Simulation summary

r²SCAN gives La migration by the vacancy mechanism in NbSi2 in P6222 (on Si's site, paired with a vacancy of Si) a QTAIM (Bader) net atomic charge of La at the saddle point of 0.67 e, a magnetic moment of La at the transition state of 0 Bohr magnetons, a relaxation volume at the saddle point of 16.5 Å³, a closest La-Nb contact in the saddle-point configuration of 2.73 Å and a closest La-Si contact in the saddle-point configuration of 2.78 Å.